Simulation summary

Task: estimate the r2SCAN, with a whole hole result for CoB [Pnma] (element: B, hole: whole).
Answer: position of the first maximum in the first derivative of the full-core-hole B K-edge XAS spectrum 189.0 eV, energy of the first absorption maximum at the boron K edge in the full-core-hole (FCH) approximation 189.6 eV, σ$_{abs}$ at the first B K-edge XAS peak (FCH) 2.445 Mb and energy of the strongest B K-edge peak (full core hole) 195.8 eV